DFT results

* Ti3S5Se, neutral Ti vacancy (next to 6 S) in a sheet, 27-atom cell: GFN1-xTB (tight binding) (remark: doubtful: the average over energy may be far from the value at the Fermi level itself, and can even change the other way) mean density of states in a window of roughly ±0.4 eV centred on EF 0.387 states/eV per atom
* trigonal ordered Ga0.25Al0.75As (P-3m1), Cd(Al) (site 2 of 2), 1 in 12: DFT (LDA) mean density of states in a window of roughly ±0.4 eV centred on EF 0.347 states/eV per atom
* HfWN2 (P-6m2), neutral W-on-Hf antisite, 36-atom cell: DFT-PBE mean density of states in a window of roughly ±0.4 eV centred on EF 0.338 states/eV per atom
* tetragonal Ba5Ge3 (P4/ncc), neutral Ge(i), 32-atom cell: rev-vdW-DF2 mean density of states in a window of roughly ±0.4 eV centred on EF 0.622 states/eV per atom
* tetragonal CrN (chromium nitride) (I4/mmm): LAK (remark: doubtful) mean density of states in a window of roughly ±0.4 eV centred on EF 0.049 states/eV per atom
* MgCu2-type BaPd2: AM05 mean density of states in a window of roughly ±0.4 eV centred on EF 0.295 states/eV per atom
* orthorhombic Co3CuAg2Sn2 (Pmm2): DFT-PBEsol mean density of states in a window of roughly ±0.4 eV centred on EF 0.960 states/eV per atom, spin polarization ratio near the Fermi energy -52.50 %, maximum local spin moment 1.180 Bohr magnetons
* orthorhombic La3In8Pb (Pmmm), Cd(In) (site 3 of 5), 12.5% Cd: DFT-PBEsol (remark: doubtful) mean density of states in a window of roughly ±0.4 eV centred on EF 0.467 states/eV per atom
* rutile-type chromium dioxide, neutral H(i), 24-atom cell: AM05 mean density of states in a window of roughly ±0.4 eV centred on EF 0.307 states/eV per atom, spin polarization ratio near the Fermi energy 96.06 %, net spin magnetization integrated over the cell 17 Bohr magnetons, maximum local spin moment 2.143 Bohr magnetons
* trigonal PtNiAl3 (P3m1), Mn(Ni), 1 in 6: DFT-r2SCAN mean density of states in a window of roughly ±0.4 eV centred on EF 0.257 states/eV per atom, spin polarization ratio near the Fermi energy -14.77 %, net spin magnetization integrated over the cell 3.353 Bohr magnetons, maximum local spin moment 3.352 Bohr magnetons
* monoclinic Ti2W2Cu (Cm), neutral V(Cu), 25-atom cell: DFT-r2SCAN mean density of states in a window of roughly ±0.4 eV centred on EF 0.906 states/eV per atom
* cubic Ge7C (P-43m): GFN1-xTB (tight binding) mean density of states in a window of roughly ±0.4 eV centred on EF 0.134 states/eV per atom, isotropic shear modulus μ (Hill approximation) 36.22 GPa, VRH-averaged elastic modulus E 94.97 GPa, maximum zone-centre vibrational frequency of the computational cell 310.7 cm⁻¹, mixing enthalpy (reference states: C and Ge, both in space group Fd-3m) 428.7 meV/atom, VRH Poisson's ratio 0.311
* monoclinic TaMo3S5Te3 (Pm): r²SCAN+rVV10 mean density of states in a window of roughly ±0.4 eV centred on EF 0.280 states/eV per atom
* hexagonal Hf2Ru2AsP (P-6), Si(As) (next to 6 Hf and 3 Ru), 1 in 6: DFT (LDA) mean density of states in a window of roughly ±0.4 eV centred on EF 0.473 states/eV per atom
* monoclinic In2Ga4AsSb5 (Pm), Sn(In) (next to 4 Sb), 1 in 4: DFT-PBE mean density of states in a window of roughly ±0.4 eV centred on EF 0.134 states/eV per atom
* cubic SrHg (Pm-3m): DFT-PBE mean density of states in a window of roughly ±0.4 eV centred on EF 0.704 states/eV per atom
* ZrNbN2 (P-3m1), neutral Zr vacancy, 32-atom cell: DFT-PBE mean density of states in a window of roughly ±0.4 eV centred on EF 0.336 states/eV per atom
* hexagonal ZnAg3 (P63/mmc): vdW-DF-C09 mean density of states in a window of roughly ±0.4 eV centred on EF 0.265 states/eV per atom
* SnGe (F-43m), In substituting for Sn, 25% In: MS2 mean density of states in a window of roughly ±0.4 eV centred on EF 0.308 states/eV per atom
* monoclinic Co2PtNi3Si6 (Pm), Pd(Ni) (site 1 of 3), 8.33% Pd: DFT (LDA) mean density of states in a window of roughly ±0.4 eV centred on EF 0.280 states/eV per atom
* hcp Hf (P63/mmc), neutral B interstitial, 36-atom cell: DFT-PBE mean density of states in a window of roughly ±0.4 eV centred on EF 0.873 states/eV per atom
* monoclinic K2PbSiTe4 (C2/m): DFT-r2SCAN mean density of states in a window of roughly ±0.4 eV centred on EF 0.449 states/eV per atom
* trigonal TiTa3Al2C2 (P3m1): vdW-DF-C09 mean density of states in a window of roughly ±0.4 eV centred on EF 0.329 states/eV per atom
* rhombohedral AlBNSb (R3m), neutral V(Sb), 28-atom cell: DFT-PBE mean density of states in a window of roughly ±0.4 eV centred on EF 0.110 states/eV per atom